Calculations on B on C's site next to Mg on Si's site in 4H-SiC (P63mc) (on the quasi-cubic site of C and the quasi-cubic site of Si, net spin 0 μB at charge -1 and 1 μB at charge -2, in a metastable form at charge -1) with HSE yield a mass-weighted displacement ΔQ between the charge states (-1/-2) of 0.82 amu^½ Å and a largest displacement of an atom between the charge states (-1/-2) of 0.13 Å.

With DD-r2SCAN, we obtain for Nb on Hf's site next to interstitial H in monoclinic HfO2 (P21/c) (net spin 1 μB at charge -1 and 2 μB at charge -2, in a metastable form at charge -1) (remark: the pair isn't bound at some charges) a mass-weighted displacement ΔQ between the charge states (-1/-2) of 1.62 amu^½ Å and a largest displacement of an atom between the charge states (-1/-2) of 0.13 Å.